Calculated properties

Ta3Nb3Ir2 [R32] | r2SCAN | ε2^inter(3 eV) 19 | ε2^inter(5 eV) 11
Y2ZnIn [Fm-3m] | r2SCAN | plasma frequency 3.35 eV | √⟨v_F²⟩ 3.93 ×10⁵ m/s | ρ0 × λ 18.7 ×10⁻¹⁶ Ω m²